Ru(acac)2(CO)2* → Ru(CH3C(O)CHC(CH2)O)(acac)(CO)2* + H* step on ruthenium (10-15) bearing 5.9 adsorbed O atoms per nm², 1.69 nm² cell, acac: acetylacetonate
functional: harmonic transition-state theory on optB88-vdW//rev-vdW-DF2
remark: the same calculation in rev-vdW-DF2 missed its lab check on clean surfaces' barriers; the layer rearranges into a higher form than its reference, and a lower one may exist; the search may have missed a lower arrangement of the layer; may be too fast, as any rise to the separated fragments isn't counted
lg(k_fwd/s⁻¹) at 200 °C: 3.2
lg(k_fwd/s⁻¹) at 300 °C: 4.9
lg(k_fwd/s⁻¹) at 400 °C: 6.1
log10(sr) at 300 °C, with sr the reactive sticking coefficient without blocking by the layer: 0.0

reaction Rh(EtCp)(CO)2* → Rh(cyclo[C(CHCH3)CHCHCHCH])(CO)2* + H* on Rh(111) precovered with 5.7 NH per nm², cell cross-section 1.57 nm^2
functional: harmonic transition-state theory on r2SCAN+rVV10//rev-vdW-DF2
remark: the same calculation in rev-vdW-DF2 missed its lab check on clean surfaces' barriers; the slab's lower magnetic state isn't used; may be too fast, as any rise to the separated fragments isn't counted
lg(k_fwd/s⁻¹) at 200 °C: 6.6
lg(k_fwd/s⁻¹) at 300 °C: 7.6
lg(k_fwd/s⁻¹) at 400 °C: 8.4
log10(sr) at 300 °C, with sr the reactive sticking coefficient without blocking by the layer: 0.0

Ir(c-C(CHCH3)CHCHCHCH)* → Ir* + c-C(CHCH3)CHCHCHCH* on Ir(211)
functional: harmonic transition-state theory on r2SCAN+rVV10//rev-vdW-DF2
remark: the same calculation in rev-vdW-DF2 missed its lab check on barriers; an adsorbate's ring lies on the surface, and has nearly left its metal; the saddle has no imaginary mode on a rigid slab
lg(k_fwd/s⁻¹) at 200 °C: 1.8
lg(k_fwd/s⁻¹) at 300 °C: 3.8
lg(k_fwd/s⁻¹) at 400 °C: 5.1

Hf(NH2)F(a) → HfF(a) + NH2(a), HfN(100), Hf/N termination
functional: harmonic transition-state theory on rev-vdW-DF2
remark: this method missed its lab check on barriers
lg(k_fwd/s⁻¹) at 200 °C: -3.5
lg(k_fwd/s⁻¹) at 300 °C: -0.7
lg(k_fwd/s⁻¹) at 400 °C: 1.3
log10(k_rev/s⁻¹) at 300 °C, per site at unit coverages: 11.6

the reaction Zn(iPr-amd)(C2H5)* → Zn(iPr-amd)* + C2H5* on Co(0001), iPr-amd: N,N'-diisopropylacetamidinate
functional: harmonic transition-state theory on rev-vdW-DF2
remark: this method missed its lab check on barriers
lg(k_fwd/s⁻¹) at 200 °C: 8.0
lg(k_fwd/s⁻¹) at 300 °C: 8.7
lg(k_fwd/s⁻¹) at 400 °C: 9.2
log10(k_rev/s⁻¹) at 300 °C, per site at unit coverages: 6.9
log10 of the reactive sticking probability at 300 °C: 0.0

reaction Ru(C6H6)(chd)* → Ru(cyclo[CCHCHCHCHCH])(chd)* + H* on Al/Ru-terminated RuAl(110), chd: 1,3-cyclohexadiene
functional: harmonic transition-state theory on rev-vdW-DF2
remark: this method missed its lab check on barriers
lg(k_fwd/s⁻¹) at 200 °C: 11.3
lg(k_fwd/s⁻¹) at 300 °C: 11.4
lg(k_fwd/s⁻¹) at 400 °C: 11.6
log10 of the reactive sticking probability at 300 °C: 0.0

Al(CH3)2ClI* + Cu* → Al(CH3)ClI* + Cu(CH3)* on θ-CuAl2(101) with mixed Al/Cu termination
functional: harmonic transition-state theory on r2SCAN+rVV10//rev-vdW-DF2
remark: the same calculation in rev-vdW-DF2 missed its lab check on barriers
log10 of the forward rate coefficient in s⁻¹ per surface site at 200 °C, for unit coverages of the reactants: -1.8
log10 of the forward rate coefficient in s⁻¹ per surface site at 300 °C, for unit coverages of the reactants: 0.6
log10 of the forward rate coefficient in s⁻¹ per surface site at 400 °C, for unit coverages of the reactants: 2.3
log10(k_rev/s⁻¹) at 300 °C, per site at unit coverages: -1.7

Ta(CH3O)4N* → Ta(CH3O)3N* + CH3O* on TaN(10-11) (ε phase, N-term.)
functional: harmonic transition-state theory on rev-vdW-DF2
remark: this method missed its lab check on barriers
lg(k_fwd/s⁻¹) at 200 °C: 10.7
lg(k_fwd/s⁻¹) at 300 °C: 11.2
lg(k_fwd/s⁻¹) at 400 °C: 11.6
log10(k_rev/s⁻¹) at 300 °C, per site at unit coverages: -0.5

splitting of surface-bound SiH3Cl into adsorbed SiH3 and one chlorine adatom on the silicon-terminated (112) face of tetragonal MoSi2 precovered with 6.5 bromine atoms per square nanometer, cell cross-section 1.24 nm^2
functional: harmonic transition-state theory on r2SCAN+rVV10//rev-vdW-DF2
remark: the same calculation in rev-vdW-DF2 missed its lab check on clean surfaces' barriers; the surface itself rearranges; the layer has a lower arrangement that the search missed; the barrier may be too high, as the path starts above the reactants' lowest state; the layer rearranges into a higher form than its reference, and a lower one may exist
lg(k_fwd/s⁻¹) at 200 °C: -11.5
lg(k_fwd/s⁻¹) at 300 °C: -7.4
lg(k_fwd/s⁻¹) at 400 °C: -4.5

the reaction TaI5* → TaI4* + I* on Si-terminated TaSi2(10-12) precovered with 11.8 Si per nm², 1.53 nm² cell
functional: harmonic transition-state theory on rev-vdW-DF2
remark: this method missed its lab check on clean surfaces' barriers; an adsorbed state may be short-lived; the saddle has no imaginary mode on a rigid slab; may be too fast, as any rise to the separated fragments isn't counted
lg(k_fwd/s⁻¹) at 200 °C: 11.9
lg(k_fwd/s⁻¹) at 300 °C: 12.0
lg(k_fwd/s⁻¹) at 400 °C: 12.1

SiHBr2* → SiHBr* + Br* on the Si-terminated Mo5Si3(110) surface
functional: harmonic transition-state theory on RPBE//rev-vdW-DF2
lg(k_fwd/s⁻¹) at 200 °C: 3.8
lg(k_fwd/s⁻¹) at 300 °C: 5.3
lg(k_fwd/s⁻¹) at 400 °C: 6.5
log10(k_rev/s⁻¹) at 300 °C, per site at unit coverages: 2.9

reaction SiH3N(CH3)2* → N(CH3)2* + SiH3* on Si-terminated PtSi(011) (axes b < a < c) precovered with 3.8 PF3 per nm², cell cross-section 1.58 nm^2
functional: harmonic transition-state theory on RPBE//rev-vdW-DF2
remark: the layer rearranges into a lower form than its reference; the barrier may be far too high, as the path may not begin at the reactant's lowest pose; counts from the reactant's rearranged layer; the top may be too high, as its layer is in a higher form than the reactant's; may be too fast, as any rise to the separated fragments isn't counted; the reactant is unbound in this method, so this means little
lg(k_fwd/s⁻¹) at 200 °C: 3.0
lg(k_fwd/s⁻¹) at 300 °C: 4.7
lg(k_fwd/s⁻¹) at 400 °C: 5.9

the reaction CH3C(CH3)NCCH2* → CH3CCH3* + CH2CN* on Ni/Si-terminated NiSi(010) (axes b < a < c)
functional: harmonic transition-state theory on rev-vdW-DF2
remark: this method missed its lab check on barriers
lg(k_fwd/s⁻¹) at 200 °C: 1.5
lg(k_fwd/s⁻¹) at 300 °C: 3.7
lg(k_fwd/s⁻¹) at 400 °C: 5.2
log10(k_rev/s⁻¹) at 300 °C, per site at unit coverages: 1.3

the reaction Mo((CH3)3CN)2Cl2* → Mo((CH3)3CN)Cl2* + (CH3)3CN* on Mo(110) precovered with 11.4 Si per nm², 1.75 nm² cell
functional: harmonic transition-state theory on RPBE//rev-vdW-DF2
remark: the surface itself rearranges; an adsorbed state may be short-lived; the barrier may be too high, as the path starts above the reactants' lowest state; may be too fast, as any rise to the separated fragments isn't counted; the reactant is unbound in this method, so this means little
lg(k_fwd/s⁻¹) at 200 °C: 2.7
lg(k_fwd/s⁻¹) at 300 °C: 4.5
lg(k_fwd/s⁻¹) at 400 °C: 5.7

reaction AlH3(N(CH3)3)* → AlH2(N(CH3)3)* + H* on Al/Ni-terminated NiAl(110) precovered with 3.2 PF3 per nm², cell cross-section 0.94 nm^2
functional: harmonic transition-state theory on optB88-vdW//rev-vdW-DF2
remark: the same calculation in rev-vdW-DF2 missed its lab check on clean surfaces' barriers; may be too fast, as any rise to the separated fragments isn't counted
lg(k_fwd/s⁻¹) at 200 °C: 12.8
lg(k_fwd/s⁻¹) at 300 °C: 12.9
lg(k_fwd/s⁻¹) at 400 °C: 12.9
log10(sr) at 300 °C, with sr the reactive sticking coefficient without blocking by the layer: 0.0

reaction SiH3CH3* → CH3* + SiH3* on Si-terminated NbSi2(10-12) precovered with 7.8 CH3 per nm², cell cross-section 1.53 nm^2
functional: harmonic transition-state theory on r2SCAN+rVV10//rev-vdW-DF2
remark: the same calculation in rev-vdW-DF2 missed its lab check on clean surfaces' barriers; the surface itself rearranges; the barrier may be far too high, as the path may not begin at the reactant's lowest pose; the layer rearranges into a higher form than its reference, and a lower one may exist; may include a further rebuilding of the surface; only an estimate, as no saddle converged
lg(k_fwd/s⁻¹) at 200 °C: -4.3
lg(k_fwd/s⁻¹) at 300 °C: -1.9
lg(k_fwd/s⁻¹) at 400 °C: -0.1

NiCl2* dissociation into NiCl* and Cl* on Si-terminated NiSi2(111) with 7.8 preadsorbed H atoms per nm², cell cross-section 1.15 nm^2
functional: harmonic transition-state theory on r2SCAN+rVV10//rev-vdW-DF2
remark: the same calculation in rev-vdW-DF2 missed its lab check on clean surfaces' barriers; the layer rearranges into a higher form than its reference, and a lower one may exist; it may split as it lands
lg(k_fwd/s⁻¹) at 200 °C: 9.7
lg(k_fwd/s⁻¹) at 300 °C: 10.2
lg(k_fwd/s⁻¹) at 400 °C: 10.5

the reaction Al(CH3)3I* + Cu* → Al(CH3)2I* + Cu(CH3)* on Cu(111)
functional: harmonic transition-state theory on r2SCAN+rVV10//rev-vdW-DF2
remark: the same calculation in rev-vdW-DF2 missed its lab check on barriers; an adsorbate has partly split; the path may rise further; only an estimate, as no saddle converged
log10 of the forward rate coefficient in s⁻¹ per surface site at 200 °C, for unit coverages of the reactants: 7.7
log10 of the forward rate coefficient in s⁻¹ per surface site at 300 °C, for unit coverages of the reactants: 8.2
log10 of the forward rate coefficient in s⁻¹ per surface site at 400 °C, for unit coverages of the reactants: 8.6

SiH3Cl* dissociation into SiH2Cl* and H* on Si-terminated Mo3Si(110) with 7.4 preadsorbed Br atoms per nm², cell cross-section 1.35 nm^2
functional: harmonic transition-state theory on RPBE//rev-vdW-DF2
remark: the layer rearranges into a higher form than its reference, and a lower one may exist; the reactant is unbound in this method, so this means little
lg(k_fwd/s⁻¹) at 200 °C: -7.9
lg(k_fwd/s⁻¹) at 300 °C: -4.6
lg(k_fwd/s⁻¹) at 400 °C: -2.2

the reaction SiH3Br* → SiH3* + Br* on Sc/Si-terminated ScSi(010) (axes c < a < b)
functional: harmonic transition-state theory on RPBE//rev-vdW-DF2
remark: the saddle has no imaginary mode on a rigid slab; it probably has a faster way to split; the saddle is mainly another motion than the bond's breaking
lg(k_fwd/s⁻¹) at 200 °C: 11.9
lg(k_fwd/s⁻¹) at 300 °C: 12.0
lg(k_fwd/s⁻¹) at 400 °C: 12.0
log10(k_rev/s⁻¹) at 300 °C, per site at unit coverages: -0.7
log10 of the reactive sticking probability at 300 °C: 0.0

cyclo[C(CH3)(SiH3)CHCHCHCH]* dissociating to (MeCp)* + SiH3* on the silicon-terminated HfSi(210) surface (axes b < c < a)
functional: harmonic transition-state theory on rev-vdW-DF2
remark: this method missed its lab check on barriers
lg(k_fwd/s⁻¹) at 200 °C: 9.6
lg(k_fwd/s⁻¹) at 300 °C: 10.2
lg(k_fwd/s⁻¹) at 400 °C: 10.7
log10(k_rev/s⁻¹) at 300 °C, per site at unit coverages: 3.1
log10 of the reactive sticking probability at 300 °C: 0.0

AlH3Cl* → AlH2Cl* + H* step on Al-terminated D0₂₃-ZrAl3(110)
functional: harmonic transition-state theory on r2SCAN+rVV10//rev-vdW-DF2
remark: the same calculation in rev-vdW-DF2 missed its lab check on barriers
lg(k_fwd/s⁻¹) at 200 °C: 12.6
lg(k_fwd/s⁻¹) at 300 °C: 12.8
lg(k_fwd/s⁻¹) at 400 °C: 12.9
log10(k_rev/s⁻¹) at 300 °C, per site at unit coverages: 9.3

surface reaction Si2Cl6* → SiCl2SiCl3* + Cl* on CoSi (100), Co/Si-terminated, carrying 1.9 Cp per nm² beforehand, cell cross-section 1.56 nm^2
functional: harmonic transition-state theory on rev-vdW-DF2
remark: this method missed its lab check on clean surfaces' barriers; may be too fast, as any rise to the separated fragments isn't counted
lg(k_fwd/s⁻¹) at 200 °C: 11.6
lg(k_fwd/s⁻¹) at 300 °C: 11.8
lg(k_fwd/s⁻¹) at 400 °C: 11.9
log10(sr) at 300 °C, with sr the reactive sticking coefficient without blocking by the layer: 0.0

dissociation of adsorbed AlClI2 into AlI2* and Cl* on the Al/Co-terminated (110) surface of CoAl at a Cl precoverage of 6.6 nm⁻², cell cross-section 0.91 nm^2
functional: harmonic transition-state theory on RPBE//rev-vdW-DF2
remark: the layer rearranges into a higher form than its reference, and a lower one may exist; the program warned about an electronic state; no saddle was found on the path; may be too fast, as any rise to the separated fragments isn't counted; the reactant is unbound in this method, so this means little
lg(k_fwd/s⁻¹) at 200 °C: 6.0
lg(k_fwd/s⁻¹) at 300 °C: 7.3
lg(k_fwd/s⁻¹) at 400 °C: 8.3

reaction ScCp3* → Sc(cyclo[CCHCHCHCH])Cp2* + H* on Al/Sc-terminated Al3Sc(111) precovered with 2.5 CH3CH(CH2)CH3 per nm², cell cross-section 2.03 nm^2
functional: harmonic transition-state theory on optB88-vdW//rev-vdW-DF2
remark: the same calculation in rev-vdW-DF2 missed its lab check on clean surfaces' barriers; may be too fast, as any rise to the separated fragments isn't counted
lg(k_fwd/s⁻¹) at 200 °C: 9.1
lg(k_fwd/s⁻¹) at 300 °C: 9.6
lg(k_fwd/s⁻¹) at 400 °C: 10.0

reaction NH* + O* → OH* + N* on Co/Si-terminated CoSi2(110)
functional: harmonic transition-state theory on rev-vdW-DF2
remark: this method missed its lab check on barriers
log10 of the forward rate coefficient in s⁻¹ per surface site at 200 °C, for unit coverages of the reactants: -1.9
log10 of the forward rate coefficient in s⁻¹ per surface site at 300 °C, for unit coverages of the reactants: 0.9
log10 of the forward rate coefficient in s⁻¹ per surface site at 400 °C, for unit coverages of the reactants: 2.9
log10(k_rev/s⁻¹) at 300 °C, per site at unit coverages: 13.1

the reaction CFO* → CO* + F* on Pt(111)
functional: harmonic transition-state theory on RPBE//rev-vdW-DF2
lg(k_fwd/s⁻¹) at 200 °C: 8.6
lg(k_fwd/s⁻¹) at 300 °C: 9.3
lg(k_fwd/s⁻¹) at 400 °C: 9.8
log10(k_rev/s⁻¹) at 300 °C, per site at unit coverages: 8.6

*CH3C(CH3)O → *CH3C(CH2)O + *H over W(110)
functional: harmonic transition-state theory on RPBE//rev-vdW-DF2
lg(k_fwd/s⁻¹) at 200 °C: 8.3
lg(k_fwd/s⁻¹) at 300 °C: 9.1
lg(k_fwd/s⁻¹) at 400 °C: 9.7
log10(k_rev/s⁻¹) at 300 °C, per site at unit coverages: 2.9
log10 of the reactive sticking probability at 300 °C: -3.0

reaction Ti(N(CH3)2)2Cl2* → Ti(N(CH3)2)Cl2* + N(CH3)2* on Al-terminated γ-TiAl(110) precovered with 6.6 H per nm², cell cross-section 1.37 nm^2
functional: harmonic transition-state theory on r2SCAN+rVV10//rev-vdW-DF2
remark: the same calculation in rev-vdW-DF2 missed its lab check on clean surfaces' barriers; the energy of spin polarization is rev-vdW-DF2's; the layer rearranges into a lower form than its reference; counts from the reactant's rearranged layer; the slab's lower magnetic state isn't used; may be too fast, as any rise to the separated fragments isn't counted
lg(k_fwd/s⁻¹) at 200 °C: 4.3
lg(k_fwd/s⁻¹) at 300 °C: 6.0
lg(k_fwd/s⁻¹) at 400 °C: 7.2

the reaction Ti(CH3)Cp2* → TiCp2* + CH3* on Si/Ti-terminated Ti5Si3(0001)
functional: harmonic transition-state theory on rev-vdW-DF2
remark: this method missed its lab check on barriers; the program warned about an electronic state; an adsorbate's ring lies on the surface, and has nearly left its metal
lg(k_fwd/s⁻¹) at 200 °C: 7.0
lg(k_fwd/s⁻¹) at 300 °C: 8.1
lg(k_fwd/s⁻¹) at 400 °C: 8.9

TiF4* + H* → TiF3* + HF* at the Al-terminated (110) facet of Al3Ti with 17.1 H per nm² already preadsorbed, cell cross-section 1.4 nm^2
functional: harmonic transition-state theory on optB88-vdW//rev-vdW-DF2
remark: the same calculation in rev-vdW-DF2 missed its lab check on clean surfaces' barriers; the layer rearranges into a higher form than its reference, and a lower one may exist; the search may have missed a lower arrangement of the layer; the barrier may be too low, as DFT didn't follow the whole path; a lower path may have been missed; a lower minimum lies just before the saddle; only an estimate, as no saddle converged; may be too fast, as any rise to the separated fragments isn't counted
log10 of the forward rate coefficient in s⁻¹ per surface site at 200 °C, for unit coverages of the reactants: -8.4
log10 of the forward rate coefficient in s⁻¹ per surface site at 300 °C, for unit coverages of the reactants: -4.7
log10 of the forward rate coefficient in s⁻¹ per surface site at 400 °C, for unit coverages of the reactants: -2.1

the reaction Ti(N(CH3)2)Cl* → TiCl* + N(CH3)2* on N/Ti-terminated TiN(100)
functional: harmonic transition-state theory on r2SCAN+rVV10//rev-vdW-DF2
remark: the same calculation in rev-vdW-DF2 missed its lab check on barriers; an earlier saddle may be higher
lg(k_fwd/s⁻¹) at 200 °C: -5.4
lg(k_fwd/s⁻¹) at 300 °C: -2.1
lg(k_fwd/s⁻¹) at 400 °C: 0.2
log10(k_rev/s⁻¹) at 300 °C, per site at unit coverages: 11.0